Calculated properties

formula & case & method & remark & result \\
\hline
unpassivated (110) face of rutile-structured SnO₂ & ordered monolayer of the phosphonic acid C7H9O3P (R-PO(OH)2 → RPO3H* + H*, R = benzyl, H* on a surface anion) & optB88-vdW on rev-vdW-DF2 geometries & not checked against measurements; sensitive to the slab's thickness; a small difference, which magnifies errors; at one density or more, a proton has passed between the heads, so the equation gives their average form; at one density or more, protons moved, so the layer isn't quite the equation's product & ΔE_rxn per additional molecule for a coverage change from 2.33 to 3.11 nm⁻² (exothermic if negative) -2.6 eV \\
bare ZnO(101̄0) in the wurtzite structure & ordered monolayer of the amine C10H6F17N (R-NH2 → RNH2*, R = 1H,1H,2H,2H-perfluorodecyl) & optB88-vdW on rev-vdW-DF2 geometries & not checked against measurements; a small difference, which magnifies errors & ΔE_rxn per additional molecule for a coverage change from 1.99 to 2.39 nm⁻² (exothermic if negative) -2.6 eV; ΔE_rxn per additional molecule for a coverage change from 2.39 to 2.98 nm⁻² (exothermic if negative) -2.8 eV \\
bare Ta(110) & ordered monolayer of the phosphonic acid C11H25O3P (R-PO(OH)2 → RPO3H* + ½ H2, R = undecyl) & optB88-vdW on rev-vdW-DF2 geometries & not checked against measurements; a small difference, which magnifies errors & ΔE_rxn per additional molecule for a coverage change from 3.72 to 4.35 nm⁻² (exothermic if negative) -4.3 eV; ΔE_rxn per additional molecule for a coverage change from 4.35 to 5.21 nm⁻² (exothermic if negative) -3.9 eV \\
uncoated NiAl(110) substrate & ordered monolayer of C6H6O (R-OH → RO* + ½ H2, R = phenyl) & r2SCAN+rVV10 on rev-vdW-DF2 geometries & not checked against measurements; a small difference, which magnifies errors & ΔE_rxn per additional molecule for a coverage change from 3.46 to 4.33 nm⁻² (exothermic if negative) -1.5 eV \\
pristine Pt(111) & ordered monolayer of the carboxylic acid C13H26O2 (R-COOH → RCOO* + ½ H2, R = dodecyl) & optB88-vdW on rev-vdW-DF2 geometries & not checked against measurements; a small difference, which magnifies errors & ΔE_rxn per additional molecule for a coverage change from 3.75 to 4.28 nm⁻² (exothermic if negative) -1.8 eV; ΔE_rxn per additional molecule for a coverage change from 4.28 to 5.00 nm⁻² (exothermic if negative) -1.2 eV \\
pristine Cu(100) & ordered monolayer of C6H6O (R-OH → RO* + ½ H2, R = phenyl) & r2SCAN+rVV10 on rev-vdW-DF2 geometries & not checked against measurements; a small difference, which magnifies errors & ΔE_rxn per additional molecule for a coverage change from 3.94 to 4.51 nm⁻² (exothermic if negative) -0.3 eV; ΔE_rxn per additional molecule for a coverage change from 4.51 to 5.26 nm⁻² (exothermic if negative) -0.6 eV \\
bare RuAl(110) & ordered monolayer of the phosphonic acid C7H9O3P (R-PO(OH)2 → RPO3H* + ½ H2, R = benzyl) & BEEF-vdW on rev-vdW-DF2 geometries & not checked against measurements; r2SCAN+rVV10's magnetism here may be an artefact; a small difference, which magnifies errors & ΔE_rxn per additional molecule for a coverage change from 3.19 to 3.99 nm⁻² (exothermic if negative) -1.9 eV \\
pristine Ag(111) & ordered monolayer of the carboxylic acid C11H5F17O2 (R-COOH → RCOO* + ½ H2, R = 1H,1H,2H,2H-perfluorodecyl) & BEEF-vdW on rev-vdW-DF2 geometries & not checked against measurements; a small difference, which magnifies errors & ΔE_rxn per additional molecule for a coverage change from 2.32 to 2.78 nm⁻² (exothermic if negative) -2.2 eV; ΔE_rxn per additional molecule for a coverage change from 2.78 to 3.47 nm⁻² (exothermic if negative) -1.3 eV \\
bare α-Al2O3(1-102) & ordered monolayer of the alcohol C8H18O (R-OH → RO* + H*, R = octyl, H* on a surface anion) & rev-vdW-DF2 & not checked against measurements; a small difference, which magnifies errors & ΔE_rxn per additional molecule for a coverage change from 2.74 to 4.11 nm⁻² (exothermic if negative) -2.6 eV \\